compound & space group & method & remark & result \\
\hline
junction between Al$_{0.1875}$Ga$_{0.8125}$N and Al$_{0.75}$Ga$_{0.25}$N, coherently strained to (0001)-oriented Al$_{0.75}$Ga$_{0.25}$N & - & HSE06 + spin-orbit coupling & this method failed a lab check: barrier for holes & VBO (Al$_{0.1875}$Ga$_{0.8125}$N relative to Al$_{0.75}$Ga$_{0.25}$N) 0.516 eV \\
trigonal Si$_3$N$_4$(10-10) on top of tetragonal CuGaS$_2$(101) & - & r²SCAN+rVV10 & - & work per unit area to separate the interface into two free surfaces 1.11 J m⁻²; minimum distance across the interface d$_{min}$ 1.91 Å; interface dipole potential step ΔV 0.00361 eV \\
ZnMnO2 & Pmc21 & r²SCAN & - & crystal density 5.11 g/cm³; energy relative to competing phases 17 meV per atom; E$_{coh}$ 4.35 eV atom⁻¹ \\
Pm-3m BaZrO3(100) on C2/m Ga2O3(100) & - & r²SCAN+rVV10 & - & work per unit area to separate the interface into two free surfaces 1.85 J m⁻²; minimum distance across the interface d$_{min}$ 2.02 Å; interface dipole potential step ΔV -1.43 eV \\